Simulation summary

Ag₅Cd (C2/m) by r2SCAN-L → calculated band gap 0.00 eV
monoclinic ZrO2 (P21/c), (110) surface, 10.9 Å film by optB88-vdW → calculated band gap 3.83 eV [measured: bulk ZrO2 (monoclinic, P21/c): band gap 5.83 eV (direct)]
RaSr₂Cd₆As₆ (P3̄1m) by SCAN0 → calculated band gap 1.65 eV
Hf5Zn (Cmmm) by HISS → calculated band gap 0.00 eV
CaZn2Si2 (I4/mmm), (100) surface, 4.2 Å film by DFT-HSE06 → calculated band gap 0.00 eV
MoSTe (Pmmn), sheet, 2-layer-thick film by rVV10 → calculated band gap 0.85 eV
Ag₂Cu₃ (P4/mmm) by MS1 → calculated band gap 0.00 eV
Mg₂Pd₂Ga₃, (001) film, thickness ≈ 12 Å, indices referred to the ordered cell, In substituted for the outermost Ga by SCAN+rVV10 → calculated band gap 0.00 eV
Hf₂In₅, (100) film, ca. 10 Å thick, outermost indium exchanged for zinc by DFT-r2SCAN → calculated band gap 0.00 eV
SiGe₃C₆ (Cm) by DFT-HSE06 → calculated band gap 1.09 eV
(0001) lithium arsenide surface (P6₃/mmc), film thickness 3.9 Å by TASK → calculated band gap 2.13 eV
V₂Sn₃Se₁₀ (C2/m) by HSE06+D3(BJ) → calculated band gap 0.00 eV
(110) cubic indium phosphide surface (F4̄3m), film thickness 10.4 Å by HSE12s → calculated band gap 1.68 eV [measured: InP (F-43m): band gap 1.3 eV (p-type)]
(100) GaAlSb₂ surface (Pca2₁), film thickness 15.0 Å by HSEsol → calculated band gap 0.65 eV
AgAl (Fd3̄m) by HISS → calculated band gap 0.00 eV
Mo₂Rh₁₂SnGe (I4/mmm) by DFT (LDA) → calculated band gap 0.00 eV
(001) Ag₂In surface (Cmcm), film thickness 4.8 Å by DFT-HSE06 → calculated band gap 0.00 eV
(0001) Sc₆Sn₂O surface (P3̄m1), film thickness 20.4 Å by OFR2 → calculated band gap 0.00 eV
(101̄0) Cs₃F₂Cl surface (P3̄m1), film thickness 7.6 Å by HISS → calculated band gap 6.22 eV
Sr₂CaMgCl₈ (Immm) by TPSSh → calculated band gap 5.92 eV
Mg6S5Se (C2/m), (010) surface, 16.6 Å film by r2SCAN+D3(BJ) → calculated band gap 2.24 eV
SrTeO4 (C2/c) by DFT-HSE06 → calculated band gap 3.15 eV
RhNiP (P4/nmm) by DFT-r2SCAN → calculated band gap 0.00 eV
(110) Y₃Cu₂Al surface (P4/mmm), film thickness 7.3 Å by DFT-HSE06 → calculated band gap 0.00 eV
(112̄0) Sr₃SSe₂ surface (P3̄m1), film thickness 4.3 Å by HISS → calculated band gap 3.60 eV
Mg₂AgGaS₄ (I4̄2m) by DFT-PBEsol → calculated band gap 2.06 eV
SrMgAg, (100) film, thickness ≈ 9 Å, indices referred to the ordered cell, Hg substituted for the outermost Ag by DFT-HSE06 → calculated band gap 0.00 eV
Y₄Ga₂N, (001) film, thickness t ≈ 15 Å (ordered-cell indices) by WC → calculated band gap 0.00 eV
Cd5S2Se3 (I-4m2), (100) surface, 4.2 Å film by DFT-HSE06 → calculated band gap 2.76 eV
(100) SrAg₂GaSi surface (I4mm), film thickness 6.7 Å by vdW-DF2 → calculated band gap 0.00 eV
(110) Ti₄Nb₃ surface (I4/mmm), film thickness 6.9 Å by DFT-HSE06 → calculated band gap 0.00 eV
bismuth(III) sulfide (R3̄c) by DFT-HSE06 → calculated band gap 1.74 eV [measured: Bi2S3 (Pnma): band gap 1.3 eV (298 K)]